Computed values

amorphous InGaZnO4, In atom (bonded to 6 O; 3.68 Å from the defect) at interstitial H (charge -1; as a hydroxyl; nearest metals Zn at 2.4 Å, Zn at 2.5 Å, Ga at 2.5 Å, Ga at 2.5 Å and In at 2.8 Å); LAK on r²SCAN geometries (remark: such values missed their lab check, which had only other elements; a learned potential made the glass; metals trap two of the electrons, and in HSE06 such forms are almost never as stable as charge +1); ¹¹⁵In quadrupolar coupling constant C_Q -84 MHz
amorphous In-Ga-Zn oxide (In:Ga:Zn = 3:1:2), In atom (bonded to 6 O; 3.60 Å from the defect) at interstitial H (charge -1; as H on metal; nearest metals Zn at 1.7 Å, Zn at 1.7 Å, In at 3.0 Å, In at 3.2 Å and Ga at 3.3 Å); HSE06 on r²SCAN geometries (remark: such values missed their lab check, which had only other elements; a learned potential made the glass; the structure isn't a minimum in HSE06; usually not the lowest form at this charge; includes a lasting rearrangement of the glass); ¹¹⁵In quadrupolar coupling constant C_Q -116 MHz
amorphous indium gallium zinc oxide with an atomic ratio of In:Ga:Zn = 5:1:6, In atom (bonded to 5 O and 1 H; to 6 O without the defect; 1.93 Å from the defect) at an O vacancy holding one H (charge +1; as H on metal; the missing O was bonded to 1 In and 3 Zn; nearest metals Zn at 1.8 Å, In at 2.1 Å, Zn at 2.4 Å, Zn at 2.4 Å and In at 3.6 Å); r²SCAN (remark: such values missed their lab check, which had only other elements; a learned potential made the glass); ¹¹⁵In quadrupolar coupling constant C_Q 79 MHz; quadrupolar asymmetry parameter η<sub>Q</sub> 0.67
a-InGaO (In:Ga = 2:1), In atom (bonded to 5 O; 2.77 Å from the defect) at an O vacancy holding two H (charge 0; as two H on metals; the missing O was bonded to 4 In; nearest metals In at 2.1 Å, In at 2.2 Å, In at 2.6 Å, In at 2.6 Å and In at 3.5 Å); HSE06 on r²SCAN geometries (remark: such values missed their lab check, which had only other elements; a learned potential made the glass); ¹¹⁵In quadrupolar coupling constant C_Q 208 MHz
amorphous In-Ga-Zn oxide (In:Ga:Zn = 1:2:1), In atom (bonded to 6 O at 2.08 to 2.44 Å), defect-free, quenched sample 2; r²SCAN with semicore states (remark: such values missed their lab check, which had only other elements; a learned potential made the glass); ¹¹⁵In quadrupolar coupling constant C_Q 178 MHz
amorphous In-Ga-Zn oxide (In:Ga:Zn = 5:1:3), In atom (bonded to 6 O; to 5 O without the defect; 3.84 Å from the defect) at an O vacancy (charge 0; the missing O was bonded to 4 In; nearest metals In at 1.7 Å, In at 1.9 Å, In at 2.1 Å, In at 2.6 Å and Zn at 3.2 Å); LAK on r²SCAN geometries (remark: such values missed their lab check, which had only other elements; a learned potential made the glass; it may ionize in a larger cell); ¹¹⁵In quadrupolar coupling constant C_Q -158 MHz
amorphous indium gallium zinc oxide with an atomic ratio of In:Ga:Zn = 3:1:1, In atom (bonded to 6 O; 3.90 Å from the defect) at interstitial H (charge +1; as a hydroxyl; nearest metals In at 2.5 Å, Ga at 2.6 Å, In at 2.7 Å, In at 2.7 Å and In at 2.8 Å); HSE06 on r²SCAN geometries (remark: such values missed their lab check, which had only other elements; a learned potential made the glass); ¹¹⁵In quadrupolar coupling constant C_Q 192 MHz
amorphous indium gallium zinc oxide with an atomic ratio of In:Ga:Zn = 2:1:2, In atom (bonded to 5 O at 2.09 to 2.24 Å), pristine, quenched model 3; HSE06 on r²SCAN geometries (remark: such values missed their lab check, which had only other elements; a learned potential made the glass); ¹¹⁵In quadrupolar coupling constant C_Q -175 MHz
a-InGaO (In:Ga = 1:1), In atom (bonded to 6 O; 3.47 Å from the defect) at interstitial H (charge -1; as H on metal; nearest metals In at 1.8 Å, Ga at 2.3 Å, Ga at 2.9 Å, In at 3.0 Å and Ga at 3.2 Å); HSE06 on r²SCAN geometries (remark: such values missed their lab check, which had only other elements; a learned potential made the glass; usually not the lowest form at this charge); ¹¹⁵In quadrupolar coupling constant C_Q -208 MHz
amorphous indium gallium zinc oxide with an atomic ratio of In:Ga:Zn = 4:2:3, In atom (bonded to 5 O; 3.37 Å from the defect) at an O vacancy (charge +2; the missing O was bonded to 3 In and 1 Ga; nearest metals In at 2.0 Å, In at 2.4 Å, In at 2.7 Å, Ga at 2.9 Å and In at 3.2 Å); r²SCAN (remark: such values missed their lab check, which had only other elements; a learned potential made the glass); ¹¹⁵In quadrupolar coupling constant C_Q -254 MHz; quadrupolar asymmetry parameter η<sub>Q</sub> 0.39
a-InGaO (In:Ga = 3:1), In atom (bonded to 5 O; 2.31 Å from the defect) at an O vacancy (charge 0; the missing O was bonded to 4 In; nearest metals In at 1.8 Å, In at 2.2 Å, In at 2.3 Å, In at 2.4 Å and Ga at 3.6 Å); LAK on r²SCAN geometries (remark: such values missed their lab check, which had only other elements; a learned potential made the glass); ¹¹⁵In quadrupolar coupling constant C_Q 233 MHz
amorphous indium gallium zinc oxide with an atomic ratio of In:Ga:Zn = 2:2:1, In atom (bonded to 6 O at 2.07 to 2.31 Å), pristine, quenched model 5; r²SCAN with semicore states (remark: such values missed their lab check, which had only other elements; a learned potential made the glass); ¹¹⁵In quadrupolar coupling constant C_Q -209 MHz